Task: estimate the r²SCAN result for CaAg2In in Fm-3m, #225 (at a pressure of 1.5 GPa).
Answer: DOS within ~0.2 eV of EF 0.411 states/eV per atom and average vF 8.409 10⁵ m/s

Task: estimate the SCAN+rVV10 result for Ta2Se in P4/nmm.
Answer: DOS within ~0.2 eV of EF 0.590 states/eV per atom

Q: What does mBEEF give for Zr2PtSi2 in P4/mbm, #127?
A: The DOS within ~0.2 eV of EF is 0.443 states/eV per atom.

Q: What does HISS give for WAl5 in R32 (+1.2% uniaxial strain along [1-100])?
A: The DOS within ~0.2 eV of EF is 0.242 states/eV per atom, the strain-induced change in total energy is 1.391 meV per atom and the σ_uniaxial (tensile > 0) is 2.296 GPa.

Task: estimate the r2SCAN+rVV10 result for Ni2AgCuIn2 in P3m1, #156 (biaxial ε∥ = -1%, (11-20) plane).
Answer: DOS within ~0.2 eV of EF 0.444 states/eV per atom, strain-induced change in total energy 1.730 meV per atom and avg. in-plane stress (+ = tension) -2.053 GPa

Task: estimate the HSE result for CsCd4Bi3 in P4/mmm, #123.
Answer: DOS within ~0.2 eV of EF 0.093 states/eV per atom, G_Hill 9.69 GPa, polycrystalline Young's modulus (Hill) 25.09 GPa, elastic constant C11 48.06 GPa, elastic constant C12 10.25 GPa and elastic constant C13 12.73 GPa

Task: estimate the r²SCAN result for GeSe2 in P63mc.
Answer: DOS within ~0.2 eV of EF 0.194 states/eV per atom

Task: estimate the r2SCAN+rVV10 result for HfMoS3Te in P3m1, #156.
Answer: DOS within ~0.2 eV of EF 0.184 states/eV per atom

Q: What does LDA (VWN) give for TiTaNb in P3m1, #156?
A: The DOS within ~0.2 eV of EF is 1.494 states/eV per atom and the average vF is 2.824 10⁵ m/s.

Task: estimate the WC result for Mg4RhCu in P4/mmm, #123.
Answer: DOS within ~0.2 eV of EF 0.289 states/eV per atom

Q: What does HSE06+D3(BJ) give for WV2S5Te in Cm, #8?
A: The DOS within ~0.2 eV of EF is 0.132 states/eV per atom, the spin polarization near EF is -55.78 % and the maximum atom-resolved spin moment is 1.091 μ_B.

Q: What does r²SCAN give for Mo2C (dimolybdenum carbide) in P-31m, #162?
A: The DOS within ~0.2 eV of EF is 0.623 states/eV per atom.

Q: What does EV93 give for BaFeRhP2 in I-4m2, #119 (uniaxial strain ∥ [001]: +1%)?
A: The DOS within ~0.2 eV of EF is 0.371 states/eV per atom.

Q: What does r2SCAN+SOC give for HfPdNiAl in P63mc, #186?
A: The DOS within ~0.2 eV of EF is 0.554 states/eV per atom.

Q: What does rVV10 give for AlB4N4P in R3m (+3.6% shear strain between [11-20] and [1-100])?
A: The DOS within ~0.2 eV of EF is 0.027 states/eV per atom.

Q: What does vdW-DF give for yuanjiangite (AuSn) (biaxial ε∥ = +1.2%, (0001) plane)?
A: The DOS within ~0.2 eV of EF is 0.389 states/eV per atom, the average vF is 10.45 10⁵ m/s, the strain-induced change in total energy is 1.760 meV per atom and the avg. in-plane stress (+ = tension) is 0.953 GPa.

Q: What does HSE give for Ta4CN in C2/m?
A: The DOS within ~0.2 eV of EF is 0.326 states/eV per atom.

Q: What does rVV10 give for TaMoSe2Te2 in P3m1, #156 (biaxial ε∥ = -1.6%, (0001) plane)?
A: The DOS within ~0.2 eV of EF is 0.540 states/eV per atom, the strain-induced change in total energy is 6.602 meV per atom and the avg. in-plane stress (+ = tension) is -2.666 GPa.

Q: What does HSE give for Ti (titanium) in P6/mmm, #191 (uniaxial strain ∥ [1-100]: +1.2%) (remark: doubtful: the average over energy may be far from the value at the Fermi level itself, and can even change the other way)?
A: The DOS within ~0.2 eV of EF is 0.409 states/eV per atom.

Q: What does r²SCAN give for AuSnSb in F-43m, #216 (remark: doubtful)?
A: The DOS within ~0.2 eV of EF is 0.328 states/eV per atom.

Q: What does r2SCAN+SOC give for B2 TiCo in Pm-3m, #221 (biaxial ε∥ = +1%, (110) plane)?
A: The DOS within ~0.2 eV of EF is 0.600 states/eV per atom, the maximum atom-resolved spin moment is 1.389 μ_B and the highest atom-resolved orbital moment mL in absolute value is 0.040 μ_B.

Q: What does GGA-PBEsol give for FeCo4Al3 in P4/mmm?
A: The DOS within ~0.2 eV of EF is 0.421 states/eV per atom, the spin polarization near EF is 20.25 %, the G_Hill is 110.5 GPa, the polycrystalline Young's modulus (Hill) is 279.4 GPa, the elastic constant C11 is 299.1 GPa and the elastic constant C12 is 142.4 GPa.

Task: estimate the GGA-PBEsol result for Pb2CaBiBr2Cl in P4/mmm.
Answer: DOS within ~0.2 eV of EF 0.186 states/eV per atom, G_Hill 11.74 GPa, polycrystalline Young's modulus (Hill) 31.51 GPa, elastic constant C11 71.01 GPa, elastic constant C12 17.21 GPa and elastic constant C13 12.30 GPa

Q: What does vdW-DF3-opt1 give for Y4Au3Li in P4/mmm?
A: The DOS within ~0.2 eV of EF is 0.703 states/eV per atom.